Computed values

WC run on Ag3Te2 [P4mm, No. 99] finished: DOS within ~0.2 eV of EF = 0.497 states/eV per atom
mBEEF run on CuNiPdSn [I-4m2, No. 119] finished: DOS within ~0.2 eV of EF = 0.398 states/eV per atom, mean Fermi velocity ⟨vF⟩ = 6.855 10⁵ m/s
DFT-PBEsol run on BGaNSb [P3m1, No. 156] finished: bulk resistivity at room temperature = 42 μΩ·cm
MACE-MPA-0 (machine-learned potential) run on Au5Ta [C2/m, No. 12] (remark: doubtful: it relaxed to a cell whose proportions differ from the given one's by over 8%) finished: minimum optical phonon frequency ω_min at the Γ point (imaginary modes negative) = 56.95 cm-1
DFT-r2SCAN run on PbZn3TeSeS2 [Pm] finished: E_f = -0.6 eV atom⁻¹
DFT-r2SCAN run on Au2Sb2Sn [C2/m, No. 12] finished: DOS within ~0.4 eV of EF = 0.444 states/eV per atom
DFT (LDA) run on Al4LuY3 [Im-3m, No. 229] finished: DOS within ~0.4 eV of EF = 0.414 states/eV per atom, mixing energy relative to YAl and LuAl in the Pm-3m structure = 5.935 meV atom⁻¹
DFT-PBEsol run on ScGaF6 [R-3] finished: ε(0) = 7